DFT results

| Formula | Space group | Theory | Energy per atom referenced to the P6̄2m atomic arrangement [meV/atom] |
|---|---|---|---|
| C2 Mo1 Nb1 | P6̄ | PBEsol | 1.023 |